DFT results

GGA-PBEsol gives TlBi (Pm-3m) a formation energy of 0.06 eV per atom.

GGA-PBE gives RbTlF4 (P4/mbm, no. 127) a formation energy of -2.15 eV per atom.

PBE+D3(BJ) predicts that ordered WS0.25Se1.75 (P3m1, no. 156) (-1.2% (0001) biaxial strain) has a lattice constant a of 3.225 Å, a lattice constant c of 25.54 Å, a density of 9.533 g/cm³, a mean distance to the nearest neighbour of 2.508 Å, a shortest distance from Se to its first shell of neighbours of 2.526 Å and a longest distance from Se to its first shell of neighbours of 2.533 Å.

GGA-PBE predicts that KBiTi2O6 (Amm2) (remark: doubtful: it includes the strain energy of another functional's geometry) has a formation energy of -2.41 eV per atom.

GGA-PBEsol predicts that LaScO3 (P3m1) (remark: without LO-TO splitting) has a highest zone-center phonon frequency of 576 cm⁻¹.

r²SCAN gives GaBAs2 (P-4m2, no. 115) a computed smallest direct gap of 0.960 eV.

MACE-MPA-0 (machine-learned potential) gives Cd2ZnN2 (I4/mmm, no. 139) a formation energy of 0.42 eV per atom.

PET-MAD-S 1.6 (machine-learned potential) predicts that a nanosheet of InGaSe3 (uniaxial strain ε_yy = -1%, y in-plane and ⊥ shortest lattice vector) has an energy relative to the unstrained cell of 0.568 meV/atom and a uniaxial stress, positive in tension of -0.714 N/m.

GGA-PBEsol gives Ba3Mn2O8 (R-3m, no. 166) (uniaxial strain ∥ [0001]: +1%) a mean electron effective mass of 1.64 electron masses.

CHGNet 0.3.0 (machine-learned potential) predicts that WNbO4 (P-421m, no. 113) (remark: doubtful: it relaxed to a cell whose proportions differ from the given one's by over 8%) has a volume of 12.6 Å³ per atom.

HSE predicts that InN has a computed band gap of 0.83 eV. Experimentally, it has a band gap of 0.7 eV (wurtzite, 298 K, approximate).

r²SCAN gives SrCaSn2O6 (P4/mmm) a bulk modulus of 169 GPa.